ωB97M-V//PBE0-D3(BJ) run on gaseous ZrF3 finished: ground-state spin multiplicity, M = 2S + 1 = 2
ωB97M-V//ωB97X-D3(BJ) run on gaseous Ga(NMe2)2⁺, cation of: bis(dimethylamido)gallium finished: spin multiplicity of the lowest electronic state = 1
ωB97M-V//PBE0-D3(BJ) run on gaseous SnBr2 finished: ground-state spin multiplicity, M = 2S + 1 = 1
ωB97M-V//ωB97X-D3(BJ) run on gaseous Al(OMe), name: methoxoaluminium finished: spin multiplicity of the lowest electronic state = 1
ωB97M-V//PBE0-D3(BJ) run on gaseous Fe(dmamp)3, dmamp: 1-dimethylamino-2-methyl-2-propoxo finished: ground-state spin multiplicity, M = 2S + 1 = 6
ωB97M-V//ωB97X-D3(BJ) run on gaseous FeCp(CO)⁻, anion of: carbonyl(cyclopentadienyl)iron (remark: spin-contaminated) finished: spin multiplicity of the lowest electronic state = 3
ωB97M-V//ωB97X-D3(BJ) run on gaseous TaOI2⁺, cation of: diiodooxotantalum finished: spin multiplicity of the lowest electronic state = 1
ωB97M-V//ωB97X-D3(BJ) run on gaseous Ir(PF3)⁻, anion of: (trifluorophosphine)iridium (remark: a ground state's spin is unsure) finished: spin multiplicity of the lowest electronic state = 1
ωB97M-V//ωB97X-D3(BJ) run on gaseous Ti(OEt)⁺, cation of: ethoxotitanium finished: spin multiplicity of the lowest electronic state = 3
ωB97M-V//ωB97X-D3(BJ) run on gaseous WCl5(OMe2)⁺, cation of: pentachloro(dimethyl ether)tungsten finished: spin multiplicity of the lowest electronic state = 1
ωB97M-V//PBE0-D3(BJ) run on gaseous Ga(guan), guan: N,N'-diisopropyl-2-dimethylamidoguanidinato finished: ground-state spin multiplicity, M = 2S + 1 = 1
ωB97M-V//PBE0-D3(BJ) run on gaseous Ru(mmp)2, mmp: 1-methoxy-2-methyl-2-propoxo finished: ground-state spin multiplicity, M = 2S + 1 = 3
ωB97M-V//ωB97X-D3(BJ) run on gaseous TiCl(OMe), name: chloro(methoxo)titanium finished: spin multiplicity of the lowest electronic state = 3
ωB97M-V//PBE0-D3(BJ) run on gaseous Ru(C6H6)(tmm), tmm: trimethylenemethane finished: spin multiplicity (2S + 1) of the lowest-energy spin state = 1
ωB97M-V//ωB97X-D3(BJ) run on gaseous Mo(CO)2(CNMe)⁻, anion of: dicarbonyl(methyl isocyanide)molybdenum finished: spin multiplicity of the lowest electronic state = 2
ωB97M-V//ωB97X-D3(BJ) run on gaseous Rh(CO)(NH3)⁻, anion of: ammine(carbonyl)rhodium finished: spin multiplicity of the lowest electronic state = 1